DFT results

formula  symmetry  system  method  remark  result  experiment
CdSe(0001)–Ta interface  -  -  r2SCAN with HSE06 band edges  this method failed a lab check: a barrier's change between two contacts on one III–V crystal; this method failed a lab check: a barrier's change between two nitrides or other such compounds on Si or Ge  electron barrier height -0.459 eV; hole barrier height 1.87 eV  -
Ni2Si on Si(111)  -  -  r2SCAN with HSE06 band edges  -  electron barrier height 0.314 eV; hole barrier height 0.805 eV  Ni2Si on Si: Schottky barrier for electrons = 0.75 eV (n-type, highest reported value)
In0.5Ga0.5As/GaAs0.6875Sb0.3125 on In0.375Al0.625As(001)  -  -  HSE06 + spin-orbit coupling  -  band offset CBM(second layer) − CBM(first layer) 0.330 eV; band offset VBM(first layer) − VBM(second layer) -0.275 eV; calculated E$_{g}$(first layer) 0.703 eV; calculated E$_{g}$(second layer) 0.758 eV  -
Fm-3m Pd(110) on Fm-3m CaS(100), fit 2  -  -  r2SCAN+rVV10  this method failed a lab check: work of separation  work of separation W$_{sep}$ 1.95 J m-2  -
LaB$_{6}$(111) (Pm$\bar{3}$m)/SrCl$_{2}$(111) (Fm$\bar{3}$m) junction  -  -  r2SCAN+rVV10  this method failed a lab check: work of separation  work of separation W$_{sep}$ 0.326 J m-2  -
Mo on InGaAs2(110)  -  -  DFT (r2SCAN)  -  interfacial energy σ 1.29 J m-2  -
Pt2InSn  P-6m2  (20-21) surface  DFT (r2SCAN)  -  E$_{surf}$ 1.2 J m-2  -
Ir(001)–Ti-terminated PbTiO$_{3}$(100) interface  -  -  r2SCAN+rVV10 with HSE06 band edges  -  electron barrier height 0.997 eV  -
GaN with an a-Al$_{2}$Hf$_{2}$O$_{7}$ overlayer  -  -  r2SCAN with hybrid band edges  a learned potential made the glass; this method failed a lab check: barrier for electrons  band offset CBM(insulator) − CBM(semiconductor) 2.36 eV  -
Cd$_{2}$Sc$_{6}$N  Fm$\bar{3}$m  -  DFT (r2SCAN)  -  bulk modulus K 79 GPa  -
Pmmn Cu3Sn(100) on P3121 GeO2(10-10)  -  -  r2SCAN+rVV10 with HSE06 band edges  this method failed a lab check: a barrier's change between two metals on one substrate  electron barrier height 1.69 eV; hole barrier height 3.74 eV  -
Re(0001)–Pb-terminated PbTiO$_{3}$(100) interface  -  -  r2SCAN+rVV10  -  vertical distance across the interface 2.43 Å  -
Bi on CdSe(000-1)  -  -  r2SCAN with HSE06 band edges  this method failed a lab check: a barrier's change between two contacts on one III–V crystal; this method failed a lab check: a barrier's change between two nitrides or other such compounds on Si or Ge  electron barrier height 0.290 eV; hole barrier height 1.13 eV  -
F-43m GaAs(110) on Pm-3m SrTiO3(110)  -  -  r2SCAN+rVV10  -  work of separation W$_{sep}$ 1.17 J m-2; shortest distance across the interface 1.96 Å; interfacial dipole 1.12 eV  -
C2/m Al2O3(100) on I-42d MgGeP2(001)  -  -  r2SCAN+rVV10  -  work of separation W$_{sep}$ 0.630 J m-2; shortest distance across the interface 2.12 Å; interfacial dipole -0.104 eV  -
CsF(100) (Fm$\bar{3}$m)/BeF$_{2}$(10$\bar{1}$1) (P3$_{1}$21)  -  -  r2SCAN+rVV10 with HSE06 band edges  -  band offset VBM(film) − VBM(substrate) 4.29 eV; band offset CBM(film) − CBM(substrate) 0.575 eV  -
BaCl$_{2}$(101) (Pnma)/SnSe(100) (Pnma)  -  -  r2SCAN+rVV10 with HSE06 band edges  -  band offset VBM(film) − VBM(substrate) -3.27 eV; band offset CBM(film) − CBM(substrate) 2.00 eV  -
interface of In$_{x}$Ga$_{1-x}$As (x = 0.5625) with In$_{0.5}$Al$_{0.4375}$Ga$_{0.0625}$As grown on InP(001)  -  -  HSE06 + spin-orbit coupling  -  band offset CBM(second layer) − CBM(first layer) 0.445 eV; band offset VBM(first layer) − VBM(second layer) 0.258 eV; calculated E$_{g}$(first layer) 0.601 eV; calculated E$_{g}$(second layer) 1.30 eV  -
SnS$_{2}$(0001) (P$\bar{3}$m1)/PtS(110) (P4$_{2}$/mmc)  -  -  r2SCAN+rVV10 with HSE06 band edges  -  band offset VBM(film) − VBM(substrate) -1.80 eV; band offset CBM(film) − CBM(substrate) -1.09 eV  -
Ti(0001) (P6$_{3}$/mmc)/AlSb(110) (F$\bar{4}$3m) junction, lattice match 3  -  -  r2SCAN+rVV10  this method failed a lab check: work of separation  work of separation W$_{sep}$ 2.51 J m-2  -
CuYO$_{3}$  Pbcm  compare: mixture  DFT (LDA)  -  band gap calculated within the local density approximation 1.08 eV  -
La$_{2}$O$_{3}$(0001) (P$\bar{3}$m1)/Ca$_{2}$SnO$_{4}$(010) (Pbam) junction  -  -  r2SCAN+rVV10  -  work of separation W$_{sep}$ 1.56 J m-2; shortest distance across the interface 2.05 Å; interfacial dipole -1.00 eV  -
tetragonal PdHg(110)/rhombohedral BaSnF₆(112̄0) junction  -  -  r2SCAN+rVV10  this method failed a lab check: work of separation  work of separation W$_{sep}$ 0.381 J m-2  -
Rh(001) on LaInO3(001) (orthorhombic perovskite structure)  -  -  r2SCAN+rVV10  this method failed a lab check: a work of adhesion's change between two substrates  work of separation W$_{sep}$ 2.16 J m-2; W$_{adh}$ (upper limit 2 × metal surface energy) 2.16 J m-2; Young's contact angle 107 degrees  -
SrZrO$_{3}$(010) (Pnma)/SrSnO$_{3}$(010) (Pnma)  -  -  r2SCAN+rVV10 with HSE06 band edges  -  band offset VBM(film) − VBM(substrate) 0.0116 eV; band offset CBM(film) − CBM(substrate) 1.74 eV  -
In(101) (I4/mmm)/ScF$_{3}$(110) (Pm$\bar{3}$m) junction  -  -  r2SCAN+rVV10  -  shortest distance across the interface 2.70 Å; interfacial dipole -0.866 eV  -
WN(10$\bar{1}$0) (P$\bar{6}$m2)/ZrO$_{2}$(001) (P4$_{2}$/nmc) junction, lattice match 2  -  -  r2SCAN+rVV10  this method failed a lab check: work of separation  work of separation W$_{sep}$ 0.390 J m-2  -
PtTe$_{2}$ monolayer supported on HfSiS  -  -  r2SCAN+rVV10 with HSE06 band edges  this method failed a lab check: a barrier's change between two contacts, against spectra  electron barrier height 0.820 eV; hole barrier height -0.169 eV  -
CaO(100) (Fm$\bar{3}$m)/CdTe(100) (F$\bar{4}$3m) junction  -  -  r2SCAN+rVV10  -  work of separation W$_{sep}$ 0.596 J m-2; shortest distance across the interface 2.26 Å; interfacial dipole -1.81 eV  -
LiO(10$\bar{1}$0) (P6$_{3}$/mmc) covered by Ba$_{2}$Nb$_{5}$O$_{9}$(001) (P4/mmm)  -  -  r2SCAN+rVV10 with HSE06 band edges  this method failed a lab check: a barrier's change between two metals on one substrate  electron barrier height 3.25 eV; hole barrier height 1.11 eV  -
ZnSiO$_{3}$(110) (C2/c)/ZnO(10$\bar{1}$0) (P6$_{3}$mc)  -  -  r2SCAN+rVV10 with HSE06 band edges  -  band offset VBM(film) − VBM(substrate) -1.64 eV; band offset CBM(film) − CBM(substrate) 1.39 eV  -
CuAlS$_{2}$(101) (I$\bar{4}$2d) covered by In(101) (I4/mmm)  -  -  r2SCAN+rVV10 with HSE06 band edges  this method failed a lab check: a barrier's change between two metals on one substrate  electron barrier height 1.40 eV; hole barrier height 1.74 eV  -